Simulation summary

1. gaseous VCl4, name: vanadium tetrachloride: ωB97M-V without VV10//ωB97X-D3(BJ) dipole moment 0.00 D
2. an isolated pair of neutral Rb and Tl atoms, lowest electronic state found, spin-unrestricted: scalar-relativistic CCSD(T) (remark: unlike r2SCAN's) net number of unpaired spins (0.6 Å apart) 2
3. wurtzite GaN in P6_3mc, No. 186, Al_{Ga}-v_{Ga} complex, charge -1, spin 1, about C1 symmetry, nucleus: Ga with 4 N at 1.92 to 1.96 Å, 1.92 Å from the atom with the most spin, the 3rd highest in isotropic coupling's size of 3 such: r2SCAN on HSE06 geometries (remark: the isotropic part lacks core polarization; in a test radical the isotropic part was over 25% off the all-electron value) isotropic ⁶⁹Ga hyperfine coupling a -49.3 MHz, axial ⁶⁹Ga hyperfine coupling b (A∥ = a + 2b) 0.64 MHz
4. Si2N2O in Cmc2_1, No. 36, v_{N} center, charge -2, spin 1/2, about C1 symmetry, nucleus: Si with 1 O at 1.63 Å and 3 N at 1.72 to 1.74 Å, 5.13 Å from the atom with the most spin: r2SCAN on HSE06 geometries net spin on the atom (in its Voronoi cell) 0.011 electrons
5. dissociation of adsorbed SiF3I into SiF2I* and F* on Si-terminated t-WSi2(112) (tetragonal): optB88-vdW//rev-vdW-DF2 (remark: the same calculation in rev-vdW-DF2 missed its lab check) activation barrier from the adsorbed reactant 0.91 eV, energy of the transition state relative to the gas-phase reactant 0.44 eV
6. H2 adsorbed on Al/Sc-terminated Al3Sc(111): detailed balance with unit sticking on rev-vdW-DF2 (remark: this method missed its lab check on binding energies) log10 of the desorption rate constant in s⁻¹ (200 °C) 11.8, log10 of the desorption rate constant in s⁻¹ (300 °C) 12.1, log10 of the desorption rate constant in s⁻¹ (400 °C) 12.3
7. α-cristobalite SiO2(101) with 4.9 single silanols per nm², band of the antisymmetric C-H stretch of CH3 bonded to N (the 2nd highest in wavenumber of 3 such; one mode per cell) at the reacting site after the step O-H* + Mo(NtBu)2(NMe2)2 → O-Mo(NtBu)2(NMe2)* + HNMe2, 1.6 nm² cell: rev-vdW-DF2 (remark: such values missed their lab check in r2SCAN+rVV10; the product may have lower forms) harmonic wavenumber 3001 cm-1
8. silylation channel of the gas-phase Ta(CH3)3Cl2 + SiH4 reaction leading to Ta(SiH3)(CH3)3Cl + HCl: ωB97M-V//ωB97X-D3(BJ) (remark: not checked against measurements) activation enthalpy at 298 K (from separated reactants, singlet path) 186.8 kJ/mol
9. gaseous GaMe(NH2)2: PBE0-D3(BJ) (remark: a structure keeps a stray imaginary mode) dipole moment 0.26 D, HOMO energy -6.63 eV, computed HOMO-LUMO gap 6.16 eV, zero-point energy 225.3 kJ/mol, standard entropy at 298 K 371 J/(mol K), harmonic wavenumber of the strongest infrared band 705 cm-1
10. Ti–ligand bond scission on N/Ti-terminated TiN(100) (Ti(cyclo[CCHCHCHCHCH])* → Ti* + cyclo[CCHCHCHCHCH]*): rev-vdW-DF2 (remark: this method puts whole depositions too far uphill) reaction energy (each species adsorbed separately) 1.75 eV
11. gas-phase ion-pair formation e⁻ + MgMe(OH) → Mg(OH)⁺ + CH3⁻ + e⁻: PBE0-D3(BJ)//ωB97X-D3(BJ) (remark: not checked against measurements) thermochemical threshold energy at 0 K 10.21 eV
12. ZnInGaO4 in R3m, Mg on In's site, ordered model, charge +1, no free-carrier scattering, 1e20 defects/cm³: HSE06 (partly with r2SCAN force constants) + T-matrix and Boltzmann transport (remark: the same calculation in r2SCAN missed its lab check on dopants that give free carriers; the defect's scattering is probably a little low; the real, disordered material conducts heat much less well) mean phonon-defect scattering rate from the force-constant change alone (0.5 THz) 0.056 ns⁻¹, mean phonon-defect scattering rate from the force-constant change alone (1 THz) 0.91 ns⁻¹, mean phonon-defect scattering rate from the force-constant change alone (1.5 THz) 5.6 ns⁻¹, mean phonon-defect scattering rate from the force-constant change alone (2 THz) 16 ns⁻¹, mean phonon-defect scattering rate from the force-constant change alone (3 THz) 62 ns⁻¹, mean phonon-defect scattering rate from the force-constant change alone (4 THz) 100 ns⁻¹